r2SCAN predicts that Ti₅Re₃Ru in I4mm, tetragonal has a density of 10.93 g/cm³, an energy above competing phases of 36 meV/atom, a cohesive energy of 6.30 eV/atom and a states at Fermi level of 0.63 per eV per atom. r2SCAN gives Cs₃CuMgSF₄ in P2₁/m, monoclinic a density of 3.67 g/cm³, an energy above competing phases of 75 meV/atom and a cohesive energy of 3.95 eV/atom. r²SCAN+rVV10 predicts that lead pyrotantalate (Pb₂Ta₂O₇) in Cmc2₁, orthorhombic has a density of 9.64 g/cm³, an energy above competing phases of 29 meV/atom and a cohesive energy of 6.43 eV/atom. r2SCAN gives Sc3Ge6SbTe12 in P-1 an electronic permittivity by r2SCAN of 19.42. PBEsol predicts that the (010) surface of Ba2PtAu2 in Cmcm has a work function of 1.83 eV. r²SCAN+rVV10 predicts that KCu₄Au₄ in Cmmm, orthorhombic has a volume of 18.1 Å³/atom. r2SCAN gives the (100) surface plane of Tb₃Pd₃Ga₈ in Cmcm, orthorhombic a surface energy of 1.28 J/m2. HSE06 predicts that H₄Si₃O₄ in I-42d, tetragonal has a theoretical least direct gap of 7.05 eV. r2SCAN gives ZnTaO₃ in P-1, triclinic a density of 7.14 g/cm³, an energy above competing phases of 122 meV/atom and a cohesive energy of 5.98 eV/atom. r2SCAN gives the (010) surface plane of Ti₇Ta₂O₇N₂ in Amm2, orthorhombic a surface energy of 2.10 J/m2. r2SCAN predicts that CuHg2GaS4 in I-42m has a bulk modulus of 69 GPa. r2SCAN predicts that Ba2SrTeO6 in R-3 has a magnetic moment of 0.00 μB/atom. r2SCAN gives Ta6Pd16Si7 in Fm-3m a shear modulus of 73 GPa and a Young's modulus of 197 GPa. r2SCAN predicts that KSr₂Nb₃Ru₈Sn₅ in P4/mmm, tetragonal has a bulk modulus of 47 GPa. RPBE predicts that the (0001) surface plane of HfNiPd₂ in P6₃/mmc, hexagonal (slab: large) has an adsorption energy of H by RPBE of -0.49 eV, an adsorption energy of CO by RPBE of -0.92 eV and an adsorption energy of H less that of CO by RPBE of 0.44 eV. the study of a defect (r²SCAN+rVV10, against HSE06's band edges) predicts that a copper-site vacancy (V_Cu) in Cu₂BeGeS₄ in I-42m, tetragonal has a defect's formation energy in mid-gap, under the growth that favours it of 0.09 eV. r2SCAN predicts that BaZnAl₄Si₂ in P4/mmm, tetragonal has an energy above competing phases of 38 meV/atom and a states at Fermi level of 0.21 per eV per atom. PBEsol gives Mg₅Rh₆As₆ in Im-3m, cubic a density of 7.20 g/cm³ and a states at Fermi level of 0.33 per eV per atom. r²SCAN+rVV10 gives LiAl₂O₂N in Pnnm, orthorhombic a volume of 10.1 Å³/atom. r2SCAN predicts that Ag2W2O7 in Fd-3m has a formation energy of -1.59 eV/atom. r2SCAN predicts that Zr₁₂Si₈SeS₃ in Pmmn, orthorhombic has a volume of 17.9 Å³/atom. r2SCAN gives Sr₄As₂Se in I-42d, tetragonal a formation energy of -1.66 eV/atom. r²SCAN+U predicts that Sr₁₆Co₇PdMo₈O₄₈ in P1, triclinic (remark: the magnetic order is undecided) has a largest atomic moment of 2.62 μB, a magnetisation of 0.01 T and a lead of parallel spins over the best other order of -13 meV per magnetic atom. r2SCAN predicts that CaTi₄O₆ in Cmcm, orthorhombic has a density of 4.83 g/cm³, an energy above competing phases of 82 meV/atom, a cohesive energy of 6.46 eV/atom and a states at Fermi level of 0.23 per eV per atom.